DFT results

With DFT-r2SCAN, we obtain for Nb2GaC MAX phase [#194] (+2.4% biaxial strain in the (11-20) plane) a volume per atom of 15 Å3/atom.
With DFT-HSE06, we obtain for ScNbO4 [#36] a volume per atom of 13 Å3/atom.